First-principles data

AlGa<sub>3</sub>N<sub>3</sub>As (Pm)
functional: r2SCAN
lowest zone-center optical phonon frequency (negative if imaginary): 68.33 cm⁻¹

Pb6Se3TeS2 (C2/m)
functional: PBEsol
lowest zone-center optical phonon frequency (negative if imaginary): -37.75 cm⁻¹

ZrHf<sub>2</sub>S<sub>3</sub>Se<sub>3</sub> (P3m1), at 2 GPa
functional: HSE06+D3
lowest zone-center optical phonon frequency (negative if imaginary): 20.87 cm⁻¹

TaVPd10 (C2/m)
functional: PET-OMat-S (machine-learned potential)
lowest zone-center optical phonon frequency (negative if imaginary): 67.02 cm⁻¹